Q: What does PBE give for Co3 Ni1 Si8 (space group R-3m) (+3% biaxial (0001) strain at constant perpendicular cell length)?
A: The mean distance to the nearest neighbour is 2.336 Å, the shortest distance from Si to its first shell of neighbours is 2.302 Å and the longest distance from Si to its first shell of neighbours is 2.777 Å.

Task: estimate the PBEsol result for Ge6 S1 Te5 (space group P1) (+1.5% biaxial (001) strain at constant perpendicular cell length).
Answer: mean distance to the nearest neighbour 2.712 Å, shortest distance from Ge to its first shell of neighbours 2.502 Å and longest distance from Ge to its first shell of neighbours 3.272 Å

Q: What does PBEsol give for C3 Nb1 Ta2 (space group P-62c) (in the Ta$_{2}$NbN$_{3}$ lattice)?
A: The mean distance to the nearest neighbour is 2.114 Å and the mean distance from the C site to its 5 nearest neighbours is 2.132 Å.

Task: estimate the PBE result for a two-dimensional crystal of Ge1 Sb1 Te4 Y1.
Answer: mean distance to the nearest neighbour 2.996 Å, height between the outermost atoms 10.77 Å, lattice constant a 4.318 Å and mean distance from the Y site to its 6 nearest neighbours 3.099 Å

Q: What does PBEsol give for FeCoPtNi (space group Pmmm) (+1.6% uniaxial strain along [001], other dimensions held)?
A: The mean distance to the nearest neighbour is 2.544 Å, the shortest distance from Co to its first shell of neighbours is 2.544 Å and the longest distance from Co to its first shell of neighbours is 2.598 Å.

Q: What does PBE give for Zr$_{2}$AlN MAX phase (+2% biaxial (0001) strain at constant perpendicular cell length)?
A: The mean distance to the nearest neighbour is 2.477 Å, the shortest distance from N to its first shell of neighbours is 2.295 Å and the longest distance from N to its first shell of neighbours is 2.295 Å.

Task: estimate the PBE result for Co1 Pd1 Ru1 Si6 (space group I4mm) (+3.6% biaxial (110) strain at constant perpendicular cell length).
Answer: mean distance to the nearest neighbour 2.434 Å, shortest distance from Ru to its first shell of neighbours 2.482 Å and longest distance from Ru to its first shell of neighbours 2.530 Å

Q: What does rev-vdW-DF2 give for Se1 Te3 W1 Zr1 (space group P3m1) (-2.25% [1-100] uniaxial strain, lateral dimensions fixed)?
A: The mean distance to the nearest neighbour is 2.737 Å, the shortest distance from Te to its first shell of neighbours is 2.740 Å and the longest distance from Te to its first shell of neighbours is 2.940 Å.

Task: estimate the PBEsol result for cubic ordered CsIn0.5Al0.5Cl3 (space group Fm-3m, cubic) (fixed Cs2InAlBr6 cell).
Answer: mean distance to the nearest neighbour 2.770 Å and mean distance from the Cl site to its first shell of neighbours 2.370 Å

Task: estimate the PBE result for Ge2 In6 O9 Pt1 (space group Fm-3m) (+1.5% biaxial (001) strain at constant perpendicular cell length).
Answer: mean distance to the nearest neighbour 2.070 Å, shortest distance from O to its first shell of neighbours 1.790 Å and longest distance from O to its first shell of neighbours 2.682 Å

Task: estimate the PBEsol result for Ge5 Si4 Sn1 (space group R3m) (-1.5% biaxial (10-10) strain at constant perpendicular cell length).
Answer: mean distance to the nearest neighbour 2.387 Å, shortest distance from Sn to its first shell of neighbours 2.522 Å and longest distance from Sn to its first shell of neighbours 2.598 Å

Task: estimate the PBEsol result for Bi1 Ni1 Sc1 (space group F-43m) (in the YNiBi lattice).
Answer: mean distance to the nearest neighbour 2.767 Å and mean distance from the Sc site to its 4 nearest neighbours 2.767 Å

Q: What does PBEsol give for As3 Mn4 P1 Pb4 (space group Pmm2) (in the Na$_{4}$Mn$_{4}$PAs$_{3}$ lattice)?
A: The mean distance to the nearest neighbour is 2.554 Å and the mean distance from the Pb site to its first shell of neighbours is 3.212 Å.

Q: What does PBEsol give for Au4InBi (space group R3) (-4.5% biaxial strain in the (0001) plane, other dimensions held)?
A: The mean distance to the nearest neighbour is 2.792 Å, the shortest distance from Au to its first shell of neighbours is 2.747 Å and the longest distance from Au to its first shell of neighbours is 3.569 Å.

Task: estimate the PBEsol result for Ag1 Al1 Na4 Sn2 (space group C2/m) (+2% [001] uniaxial strain, lateral dimensions fixed).
Answer: mean distance to the nearest neighbour 2.960 Å, shortest distance from Ag to its first shell of neighbours 2.764 Å and longest distance from Ag to its first shell of neighbours 2.832 Å

Q: What does PBEsol give for a sheet of WSeTe (+1% biaxial strain in its plane)?
A: The mean distance to the nearest neighbour is 2.597 Å, the height between the outermost atoms is 3.462 Å, the shortest distance from Te to its first shell of neighbours is 2.704 Å and the longest distance from Te to its first shell of neighbours is 2.704 Å.